Calculated properties

(0001) Ta2Mo3 surface in R-3m, #166, 18.5 Å thick film | AM05 | near-Fermi-level density of states (DOS, window half-width ≈ 0.2 eV): 0.718 states/eV per atom
PdCd, thin (110)-oriented layer, thickness: approx. 11 Å | WC | near-Fermi-level density of states (DOS, window half-width ≈ 0.2 eV): 0.418 states/eV per atom
NbSn2S6 in C2/m, #12, 2D sheet, thickness 1 layer | HSE06+D3(BJ) | near-Fermi-level density of states (DOS, window half-width ≈ 0.2 eV): 0.161 states/eV per atom
(110) TiNbPdZn surface in P4mm, #99, 7.9 Å thick film | r²SCAN+D3(BJ) | near-Fermi-level density of states (DOS, window half-width ≈ 0.2 eV): 0.719 states/eV per atom